formula; symmetry; functional; remark; mixing enthalpy with respect to P-62m TiFeP and P-62m TiFeAs [meV/atom]
Ti3Fe3As2P; P-6, no. 174; hybrid DFT (HSE06); doubtful: it includes the strain energy of another functional's geometry; -2.344